Within HSE06+D3, a two-dimensional crystal of TeO3 (tellurium trioxide) (C2/m) (layer number N = 1) is found to have a cleavage energy of 0.21 J/m^2. Within DFT (r2SCAN), CaYRh2 (P4/mmm) is found to have an average volume per atom of 19.8 Å^3/atom. A Ta atom occupying a Nb lattice site in TiNbGaC (P-6m2) (substitution level 1/8) was studied in r2SCAN+SOC, where its density of states N(E) averaged over approximately E_F ± 0.4 eV equals 0.311 states/eV per atom. A neutral Pt monovacancy (site 3 of 3) in Ca2Pt4Ga3Al (P-4m2) (supercell size: 30 atoms, reference: pure elements) was studied in hybrid DFT (HSE06) (remark: doubtful: it includes the strain energy of another functional's geometry), where its E_f equals 2.93 eV.